Within DD-r2SCAN, F on O's site next to F on O's site in Si2N2O (space group Cmc21) (in its lowest form at each charge) (remark: the pair may not be bound; not checked against measurements) is found to have an Ω_rel for q = -2 with EF at the valence-band maximum of -8.1 Å³, a relaxation volume in charge state -2 with the Fermi level at the conduction band minimum of -28.3 Å³, a sensitivity of the defect formation energy to biaxial tensile strain in the (001) plane, charge state -2, electron chemical potential at the VBM of 256 meV/% and a rate of change of formation energy with axial tensile strain, stress applied along [100] only, charge -2, electron chemical potential at the valence band maximum of 161 meV/%.
The band of the Ge-S stretch of SH bonded to Ge (mixed with the Ge-S stretch of S bonded to Ge and Si; 2 modes per cell) at the reacting site after the step S-H* + SiMe3(NMe2) → S-SiMe3* + HNMe2 on Ge(100)-(2×1), with one SH and one H on each dimer, and every SH on the same side of the row (1.3 nm² cell) was studied in DFT (PBEsol) (remark: the product may have lower forms), where its mean length of the bonds involved in the stretch equals 2.243 Å.
Within RPBE ΔSCF on r2SCAN+rVV10 geometries, an O atom (bonded to C, and to Al of the surface) of intact adsorbed hexafluoroacetylacetone (enol) on bare Al(111) slab (adsorption density 0.91 nm⁻²) (remark: its lab check passed, but had no case like this) is found to have an O 1s binding energy (referenced to the Fermi level, calibrated to one measured line) of 531.51 eV.
Within r2SCAN+rVV10, an isolated W adatom on graphene under 1.5% biaxial tensile strain (remark: this method missed its lab check on barriers; functionals disagree on its spin) is found to have an Ed (hopping, easiest direction) of 0.012 eV.